DFT results

We ran PBEsol on NiAu5Sn6 (space group R-3) and found that its computed energy gap is 0.00 eV.

When Cu2CdCl4 (space group P-42m) is calculated with LDA, the harmonic average of the effective mass of holes over crystal directions is 1.252 m_e.

When Al4N3P (space group P3m1) is calculated with MS1, the electronic density of states near the Fermi level (within about 0.2 eV) is 0.032 states/eV per atom.

When ScRhAu2 (space group P4/mmm) (uniaxially strained by +3% along [110]) is calculated with r2SCAN, the average transverse strain is -1.075 %.

When PNSe (space group I212121) is calculated with LDA, the computed min. direct gap is 1.461 eV.

When K2LuGaO4 (space group P2/m) is calculated with r2SCAN, the CBM effective mass is 0.35 m_e.

We ran PET-OMAD-S (machine-learned potential) on HfNb2Mo (space group P4/mmm) and found that its VRH shear modulus G is 43.14 GPa, its aggregate Young's modulus Y (VRH) is 117.5 GPa, its single-crystal elastic constant C11 is 241.4 GPa, its single-crystal elastic constant C12 is 107.3 GPa, its single-crystal elastic constant C13 is 95.51 GPa and its single-crystal elastic constant C33 is 204.0 GPa.

When ordered In0.5Ga0.5P0.75As0.25 (space group Cmm2) is calculated with r2SCAN, the formation energy from the elements is -0.41 eV per atom.

We ran SevenNet-0 (machine-learned potential) on Sc2HgIn (space group Fm-3m) (remark: without LO-TO splitting) and found that its ω_max(Γ) is 142 cm-1.

We ran PBEsol on CdHOBr (space group P63mc) (+3% equibiaxial strain in (0001)) and found that its min. optical phonon freq. at Γ (imag. as negative) is 32.64 cm-1, its mean high-frequency relative permittivity is 4.386, its long-wavelength index of refraction (isotropic average) is 2.094 and its birefringence Δn (ne − no) is -0.073.

When Mg3Zr (space group P4/mmm) is calculated with PBEsol, the formation energy from the elements is 0.01 eV per atom.

We ran LDA on cubic perovskite BaSiO3 (space group Pm-3m) and found that its bulk modulus is 217 GPa.

We ran PBEsol on Sr3AsFBr2 (space group P4/mmm) and found that its harmonic average of the effective mass of holes over crystal directions is 0.369 m_e, its VRH shear modulus G is 21.66 GPa, its aggregate Young's modulus Y (VRH) is 53.62 GPa, its single-crystal elastic constant C11 is 86.02 GPa and its single-crystal elastic constant C12 is 12.06 GPa.

We ran HSE06 on SrNi2Si2 (space group I4/mmm) (biaxially strained by -3.6% in the (001) plane, cell otherwise fixed) (remark: without LO-TO splitting) and found that its ω_max(Γ) is 364 cm-1.

We ran LDA on δ1-MoN (+1.2% shear, axes [11-20] and [0001]) and found that its electronic density of states near the Fermi level (within about 0.2 eV) is 0.524 states/eV per atom, its average Fermi velocity is 6.430 10⁵ m/s, its E(ε) − E(0) is 0.540 meV/atom and its shear component of the stress tensor is 1.576 GPa.

When chalcopyrite CuGaTe2 (uniaxially strained by +2% along [100]) is calculated with HSE06, the atomic volume is 27.8 Å³/atom.